Computed values

| formula | symmetry | system | functional | result |
|---|---|---|---|---|
| In2Al3P2As3 | R3m | at 2 GPa | r²SCAN | a-axis lattice constant 4.039 Å; c lattice constant 49.66 Å; density ρ 4.241 g/cm³; average nearest-neighbour interatomic distance 2.442 Å; shortest As–neighbor distance in the first coordination shell 2.419 Å; maximum distance from As to its first-shell neighbors 2.617 Å |
| Fe5Co3 | Im-3m, no. 229 | biaxial ε∥ = +0.8%, (001) plane | EAM (force field) | E_strain 0.696 meV per atom; average in-plane stress (tensile positive) 1.227 GPa |
| ordered TiS0.25Se1.75 | P3m1, no. 156 | - | rev-vdW-DF2 | formation energy per atom -1.19 eV/atom |
| PtFe3SiS2 | R-3m, no. 166 | at the lattice parameters of PtCo3SiS2 | PBE | magnetic moment per atom 0.77 Bohr magnetons per atom |
| TaVCo | Amm2, no. 38 | - | PBE | highest spin magnetic moment among all atomic sites 0.000 μB |
| TaSi3C4 | P3m1 | +1.6% uniaxial strain along [11-20], other dimensions held | PBE | electronic density of states near the Fermi level (within about 0.4 eV) 0.149 states/eV per atom |
| Co2PtCu4 | R3m, no. 160 | - | EAM (force field) | K0 147 GPa |
| Au2PbS3 | Cc, no. 9 | +0.5% strain applied along the [010] axis | HSE06@PBE | calculated Eg^dir 0.832 eV |